Calculated properties

At the rev-vdW-DF2 level, CH3NC(CH3)(O)O adsorbed on the Cu(111) surface (remark: some starts fell apart, so it may be short-lived) shows a minimum adsorbate–surface N–Cu distance of 2.07 angstrom, a minimum adsorbate–surface C–Cu distance of 2.33 angstrom, a minimum adsorbate–surface O–Cu distance of 2.04 angstrom, a longest C-N bond length in the adsorbate of 1.50 angstrom, a r(C–C) within the adsorbate of 1.52 angstrom and a longest C-O bond length in the adsorbate of 1.46 angstrom.